First-principles data

AgMg3, (0001) film, about 12 Å thick / PBE / workfunction: 3.52 eV
orthorhombic Fe2CoNi [Imm2, orthorhombic], (100) slab, d_slab = 7.4 Å / PBE / workfunction: 4.22 eV